First-principles data

At the PET-MAD-S 1.6 (machine-learned potential) level, a sheet of MoSSe (isotropic in-plane strain of +6%) shows an energy difference ΔE with respect to the unstrained lattice of 89.67 meV per atom and an average in-plane stress σ2D (+ tensile, − compressive) of 7.316 N/m. At the PET-OMat-S (machine-learned potential) level, Cs₄V₂S₅ (Cm) (-0.8% (010) biaxial strain) shows an energy difference ΔE with respect to the unstrained lattice of 0.392 meV per atom and an average in-plane normal stress (+ tensile, − compressive) of -0.172 GPa. According to DFT (PBE), Ga₅AlSb₆ (P3m1) (pressurized to 6 GPa) has an electron effective mass of 0.05 m₀. At the DFT-LDA level, ordered In₀.₅Ga₀.₅P₀.₇₅Sb₀.₂₅ (Amm2) (-2.4% [100] uniaxial strain, lateral dimensions fixed) shows an energy difference ΔE with respect to the unstrained lattice of 5.574 meV per atom and a uniaxial stress (tension positive) of -3.114 GPa. At the DFT (PBE) level, Pb₃Se₂Te (C2/c) (-0.8% (100) biaxial strain) shows a computed smallest direct gap of 0.530 eV. At the DFT (PBE) level, ScNi₆AsP₃ (P6̄m2) shows a cell volume per atom of 13 Å3/atom. At the DFT (PBE) level, WTiC (R3m) shows a formation energy per atom of -0.4 eV/atom. According to GW (G0W0 from PBE), antifluorite dipotassium hexachloroplatinate (Fm3̄m) has a computed E_gap of 4.0 eV. At the DFT (PBEsol) level, TiO₂ (titanium(IV) oxide) (P6₂22) (shear strain of +1.5% between the [11̄00] and [112̄0] directions) shows a mean distance to the closest neighbouring atom of 1.808 Å, a shortest bond length from O to its first coordination sphere of 1.807 Å and a maximum distance from O to its first-shell neighbors of 1.810 Å. At the DFT-LDA level, BiSbTe2 (P3m1) (+2.4% uniaxial strain along [1-100]) shows a computed E_gap of 0.0 eV. At the PET-OMAD-S (machine-learned potential) level, ordered NbAs₀.₂₅P₀.₇₅ (C2) shows a modulus of rigidity (Hill average) of 89.48 GPa and an E_VRH of 228.9 GPa. At the PET-OMat-S (machine-learned potential) level, Ga₂AlAs₃ (R3) (remark: without LO-TO splitting) shows an ω_max(Γ) of 342 cm⁻¹. According to DFT (PBEsol), CuGaW2O8 (P2) (+2.25% shear strain between [001] and [010]) has a mean distance to the closest neighbouring atom of 1.888 Å, a shortest bond length from Cu to its first coordination sphere of 2.030 Å and a maximum distance from Cu to its first-shell neighbors of 2.210 Å. At the GFN1-xTB (tight binding) level, a sheet of ordered W₀.₅Mo₀.₅S₂ (uniaxial strain of +1.5% in the sheet plane, transverse to the shortest primitive vector) (remark: without LO-TO splitting) shows an ω_max(Γ) of 429 cm⁻¹. According to MACE-MPA-0 (machine-learned potential), VGe₂Sb (P3m1) (remark: doubtful: it includes the strain energy of another functional's geometry) has a formation energy per atom of 0.3 eV/atom. At the HSEsol level, SnO₂ (tin(IV) oxide) (P3₂21) shows a computed E_gap of 3.3 eV. As measured, SnO2 (P42/mnm) has a band gap of 3.5 eV (n-type electrode).